First-principles data

HISS run on V_O defect in the vicinity of the interface between a-Al2O3 and the (11-20) surface of ZnO, mixed Al/Zn coordination (2 Al, 1 Zn), 0.5 Å inside a-Al2O3 from interface 1 (remark: one site in one model; one charge is only metastable; a lower structure may be missing; the same calculation in HSE06 missed its lab check) finished: transition level above valence band of ZnO (+2/0) = 4.14 eV